DFT results

Ti4Ag7Au in I4mm by EAM (force field) → Hill shear modulus 30.70 GPa, Young's modulus (Voigt–Reuss–Hill average) 83.58 GPa, max. Γ phonon freq. (computed cell) 270.9 1/cm, Poisson's ratio (Voigt–Reuss–Hill average) 0.361, vL (polycrystal) 3.942 km/s, transverse elastic wave velocity in the polycrystal 1.838 km/s
WMo3S2Se6 in Pm by hybrid DFT (HSE06) → theoretical maximum gap around the Fermi energy 1.359 eV, theoretical gap between the highest occupied and lowest unoccupied levels 1.359 eV
Pt3Co8(100) slab in C2/m, 7.8 Å slab by MEAM (force field) → surface formation energy 2.25 J/m²
MnCd4S4Se(100) slab in I-4, 4.6 Å slab by HISS → theoretical energy gap 2.52 eV
AlV5(100) slab in Cmmm, 8.6 Å slab by DFT-PBEsol → electronic density of states near the Fermi level (within about 0.2 eV) 1.230 states/eV per atom
Ta4AuSiC2 in P-6m2, (11-20) surface, 4.8 Å film by DFT-PBEsol → theoretical energy gap 0.00 eV
Bi2Te3 in Pnma, sheet, 2L by r2SCAN+D3(BJ) (remark: doubtful) → CBM effective mass 0.14 m₀
TiHfSb in P4/nmm, neutral vacant Hf site, 24-atom cell, chemical potentials of the pure elements by DFT (LDA) (remark: doubtful: it includes the strain energy of another functional's geometry) → defect formation enthalpy ΔHf 2.06 eV
RhZrBa2O6 in Fm-3m, Hf on the Zr site, 1/4 substitution by AM05 → electronic density of states near the Fermi level (within about 0.4 eV) 0.463 states/eV per atom, spin polarization near EF -22.56 %, net μ_spin per cell 3.459 μ_B, largest atomic spin magnetic moment 0.487 μ_B
MgPb3S4 in R-3m, (10-10) surface, 3.5 Å film by DFT-PBEsol → surface formation energy 0.51 J/m²
Hg4SiSe6 in Cc, Al on the Si site, 1/4 substitution by hybrid DFT (HSE06) (remark: doubtful: a missing or small moment may come from starting with too little spin, or none) → energy of substitution 0.42 eV
Ba2SnBi2 in P4/mbm by DFT (LDA) (remark: doubtful: it includes the strain energy of another functional's geometry) → enthalpy of formation -0.73 eV/atom